Calculated properties

We ran r2SCAN+U on MgInVO4 (P4122, no. 91) and found that its mean Bader charge (Mg) is 1.76 e, its mean Bader charge (In) is 1.86 e, its mean Bader charge (V) is 1.96 e and its mean Bader charge (O) is -1.39 e.

When CaPtBi2 (P4/nmm, no. 129) is calculated with r2SCAN+rVV10, the permittivity at 633 nm (ε1) is -14 and the permittivity at 633 nm (ε2) is 11.

We ran r2SCAN meta-GGA on Ta2Al4C5 (R-3m) and found that its bulk modulus is 223 GPa.

When Li2NiPdCd2In2 (P-4m2, no. 115) is calculated with r2SCAN meta-GGA, the nearest neighbours (Li–Cd) is 2.74 Å, the nearest neighbours (Li–In) is 2.74 Å, the nearest neighbours (Ni–Cd) is 2.74 Å and the nearest neighbours (Pd–In) is 2.82 Å.

When FrHgAs (P63/mmc) is calculated with r2SCAN+rVV10, the states at the Fermi level is 0.035 per eV per atom.

We ran r2SCAN+U on Sr2TiNbO6 (P4/mmm, no. 123) and found that its field gradient Vzz (Sr) is 0.35 ×10²¹ V/m², its field gradient's asymmetry (Sr) is 0.00, its quadrupole coupling size (Sr) is 2.55 MHz, its highest NQR line (Sr) is 0.425 MHz, its field gradient Vzz (Ti) is -1.20 ×10²¹ V/m² and its field gradient's asymmetry (Ti) is 0.00.

We ran r2SCAN+rVV10 on AuSb3S (P21/m, no. 11) and found that its mean Bader charge (Au) is -0.79 e, its mean Bader charge (Sb) is 0.53 e and its mean Bader charge (S) is -0.81 e.

We ran r2SCAN meta-GGA on Ni3Ir2Ga3 (Cmmm) and found that its mean Bader charge (Ni) is -0.01 e, its mean Bader charge (Ir) is -0.96 e and its mean Bader charge (Ga) is 0.65 e.

We ran r2SCAN meta-GGA on Gd2VZnAs2O2 (P-4m2, no. 115) and found that its plasma frequency is 1.84 eV, its rms Fermi velocity is 2.73 ×10⁵ m/s, its resistivity times mean free path is 43.5 ×10⁻¹⁶ Ω m², its lowest plasma frequency is 0.56 eV, its highest plasma frequency is 2.22 eV and its resistivity times mean free path along best axis is 30.4 ×10⁻¹⁶ Ω m².

We ran r2SCAN meta-GGA on MoCrSi4 (P4/mmm, no. 123) and found that its nearest neighbours (Si–Si) is 2.41 Å, its nearest neighbours (Cr–Si) is 2.51 Å and its nearest neighbours (Mo–Si) is 2.58 Å.

We ran HSE06 hybrid DFT on Sc4SiTe3 (P2/c, no. 13) and found that its calculated band gap with spin-orbit coupling is 0.00 eV.

We ran r2SCAN+rVV10 on CaAu2F12 (C2, no. 5) and found that its mean electron mass is 6.30 electron masses.

When VMoSe4 (P-6m2, no. 187) is calculated with r2SCAN+rVV10, the site moments (V) is 1.03 μB.

When MgAl (P4/mmm) is calculated with r2SCAN meta-GGA, the interband ε2 (0.5 eV) is 7.6, the interband ε2 (0.75 eV) is 5.7, the interband ε2 (1 eV) is 13, the interband ε2 (1.25 eV) is 24, the interband ε2 (1.5 eV) is 45 and the interband ε2 (2 eV) is 38.

When NbMnGe (P-62m, no. 189) is calculated with r2SCAN meta-GGA, the nearest neighbours (Mn–Ge) is 2.46 Å and the nearest neighbours (Nb–Ge) is 2.70 Å.

We ran r2SCAN meta-GGA on Rh2VIn (I4/mmm) and found that its volume is 15.1 Å³ per atom.

When MgTiZnIn (Pmmm) is calculated with r2SCAN meta-GGA, the bulk modulus is 80 GPa.

When CaIn6Ga2 (C2/m, no. 12) is calculated with r2SCAN meta-GGA, the electrons per atom (filled shells, In 5s) is 1.3, the band centre from the Fermi level (filled shells, In 5s) is -4.86 eV, the electrons per atom (filled shells, In 5p) is 1.8, the band centre from the Fermi level (filled shells, In 5p) is -3.37 eV, the electrons per atom (filled shells, Ga 4s) is 1.3 and the band centre from the Fermi level (filled shells, Ga 4s) is -5.73 eV.

We ran r2SCAN meta-GGA on LaPtPO (P4/nmm, no. 129) and found that its unscreened plasma energy of free electrons is 4.39 eV, its least unscreened plasma energy over polarisations is 0.49 eV, its lowest plasmon is 1.87 eV, its width of clear window above plasmon is 0.36 eV, its sunlight absorbed by an opaque piece is 55 % and its daylight through a 10 nm film is 73 %.

When BaMg2P2 (Fddd, no. 70) is calculated with r2SCAN+rVV10 shifted to the HSE06 gap, the calculated onset above band gap is 0.23 eV, the onset of direct absorption at 10 per μm is 2.67 eV, the direct absorption at 589 nm is 2.0 per μm and the efficiency of an ideal solar cell 0.5 μm thick by direct absorption is 22.4 %.

We ran r2SCAN meta-GGA on Cs2TiH4F10 (P21/c) and found that its energy above hull is 0.0 meV/atom, its cohesive energy is 4.10 eV/atom and its density is 3.33 g/cm³.

When Zr2V3Mo (R-3m, no. 166) is calculated with r2SCAN meta-GGA, the net moment is 0.06 μB per atom.

We ran r2SCAN meta-GGA on Rb3Ba2RhO6 (C2/m, no. 12) and found that its hole mass (at 8° from the normal to the bc plane) is 5.3 m_e, its hole mass (along b) is 9.1 m_e and its hole mass (at 8° from c) is 11 m_e.

We ran r2SCAN+rVV10 on CsSeS (P-1, no. 2) and found that its mean Bader basin volume (Cs) is 38.6 Å³, its mean Bader basin volume (Se) is 31.7 Å³ and its mean Bader basin volume (S) is 33.0 Å³.

We ran r2SCAN meta-GGA on Sc2ZrCo9 (R-3m, no. 166) and found that its log moment slope with log volume is 1.10 and its hydrostatic bulk modulus is 148 GPa.

When Y4GeTe2S (P2/m) is calculated with r2SCAN+rVV10, the resistivity times mean free path along worst axis is 47.6 ×10⁻¹⁶ Ω m².

When BaCaAg2Au2 (P-3m1, no. 164) is calculated with r2SCAN meta-GGA, the permittivity at 633 nm (ε1) is -7.6 and the permittivity at 633 nm (ε2) is 15.

We ran r2SCAN meta-GGA on SrCaPtZn (Amm2, no. 38) and found that its states at the Fermi level per eV per atom of its element (Sr 4d) is 0.66, its states at the Fermi level per eV per atom of its element (Ca 3d) is 0.43, its states at the Fermi level per eV per atom of its element (Pt 5d) is 0.13 and its states at the Fermi level per eV per atom of its element (Zn 3d) is 0.008.

We ran r2SCAN+U shifted to the HSE06 gap on Ba2La2NiTe2O12 (R-3, no. 148) and found that its onset of direct absorption at 1 per μm is 4.85 eV, its calculated onset above band gap is 0.21 eV, its onset of direct absorption at 10 per μm is 5.31 eV, its direct absorption at 589 nm is 0.00 per μm and its efficiency of an ideal solar cell 0.5 μm thick by direct absorption is 0.0 %.

We ran r2SCAN meta-GGA on Ta5NbW4 (P4/mmm, no. 123) and found that its interband ε2 (0.5 eV) is 76, its interband ε2 (0.75 eV) is 26, its interband ε2 (1 eV) is 18, its interband ε2 (1.25 eV) is 17, its interband ε2 (1.5 eV) is 17 and its interband ε2 (2 eV) is 15.

We ran r2SCAN+rVV10 on Li2SrI4 (C2/m) and found that its quadrupole coupling size (Sr) is 14.1 MHz and its highest NQR line (Sr) is 2.31 MHz.

We ran r2SCAN+SOC on C9H19B10N (P-1, no. 2) and found that its valence spin splitting is 0.00 meV, its valence spin splitting coefficient α is 0.00 eV Å, its conduction spin splitting is 0.00 meV and its conduction spin splitting coefficient α is 0.00 eV Å.